Simulation summary

compound & space group & case & functional & result \\
\hline
ScTaO4 & P21/c & - & SevenNet-l3i5 (machine-learned potential) & lowest optical phonon at the zone centre (negative if imaginary) 81.33 cm⁻¹ \\
wurtzite InAs & P63mc & - & LDA & lowest optical phonon at the zone centre (negative if imaginary) 38.49 cm⁻¹ \\
CuPt-ordered In2PAs & - & - & PBEsol & lowest optical phonon at the zone centre (negative if imaginary) 45.51 cm⁻¹ \\
Sb3GaSe4Te2 & - & nanosheet, +3% in-plane biaxial strain & PET-OMAD-S+D3(BJ) (machine-learned potential) & lowest optical phonon at the zone centre (negative if imaginary) 21.98 cm⁻¹ \\
YLuSe2F2 & R-3m, #166 & +0.8% isotropic strain within the (0001) plane & PBE & lowest optical phonon at the zone centre (negative if imaginary) 40.19 cm⁻¹; mean electronic relative permittivity 5.513 \\
Sn5Si3 & P-43m, #215 & - & PET-OMat-S (machine-learned potential) & lowest optical phonon at the zone centre (negative if imaginary) 52.30 cm⁻¹ \\
zincblende GaSb & - & ε_[110] = +2%, uniaxial & MACE-MPA-0 (machine-learned potential) & lowest optical phonon at the zone centre (negative if imaginary) 195.7 cm⁻¹ \\
NbMoN2 & Cm & - & PET-MAD-S 1.6 (machine-learned potential) & lowest optical phonon at the zone centre (negative if imaginary) 125.5 cm⁻¹ \\
ZnTe & P6422, #181 & - & PBE & lowest optical phonon at the zone centre (negative if imaginary) 48.81 cm⁻¹ \\
PbPTe3 & P21/c, #14 & - & PET-OMat-S (machine-learned potential) & lowest optical phonon at the zone centre (negative if imaginary) 20.16 cm⁻¹ \\
CdHgSSe & R3m, #160 & - & r2SCAN & lowest optical phonon at the zone centre (negative if imaginary) 25.03 cm⁻¹ \\
CdZnTe2 & R3m, #160 & - & bond-order (force field) & lowest optical phonon at the zone centre (negative if imaginary) 62.13 cm⁻¹ \\
HfTiTa2Si8 & Pm, #6 & - & PET-OMAD-S (machine-learned potential) & lowest optical phonon at the zone centre (negative if imaginary) 100.0 cm⁻¹ \\
HfZrN2 & P4/mmm, #123 & ε_[100] = -1%, uniaxial & SevenNet-0 (machine-learned potential) & lowest optical phonon at the zone centre (negative if imaginary) -56.45 cm⁻¹ \\
HfSnO4 & Cmmm, #65 & - & WC & lowest optical phonon at the zone centre (negative if imaginary) 100.1 cm⁻¹ \\
YSc & P-6m2, #187 & +1.2% isotropic strain within the (0001) plane & PBEsol & lowest optical phonon at the zone centre (negative if imaginary) 116.3 cm⁻¹ \\
LiAlCl4 & - & nanosheet & PBE & lowest optical phonon at the zone centre (negative if imaginary) 104.0 cm⁻¹ \\
Al2CS & P3m1, #156 & - & MACE-MPA-0 (machine-learned potential) & lowest optical phonon at the zone centre (negative if imaginary) 154.4 cm⁻¹ \\
TaW2Mo & Pmmm, #47 & - & PBEsol & lowest optical phonon at the zone centre (negative if imaginary) 144.1 cm⁻¹ \\
ThNi2Ge2 & I4/mmm, #139 & (001) in-plane biaxial strain of +1.5%, no out-of-plane cell relaxation & SevenNet-l3i5 (machine-learned potential) & lowest optical phonon at the zone centre (negative if imaginary) -58.80 cm⁻¹ \\
Co2AgCu & P-6m2 & - & PBEsol & lowest optical phonon at the zone centre (negative if imaginary) 69.50 cm⁻¹ \\
B3P2Sb & P3m1, #156 & - & PET-OMat-S (machine-learned potential) & lowest optical phonon at the zone centre (negative if imaginary) 121.8 cm⁻¹ \\
ScGaZnO4 & R3m & on the lattice of InGaZnO4 & PBEsol & lowest optical phonon at the zone centre (negative if imaginary) 102.7 cm⁻¹ \\
AlIn2N3 & P-3m1, #164 & - & LDA & lowest optical phonon at the zone centre (negative if imaginary) 116.0 cm⁻¹ \\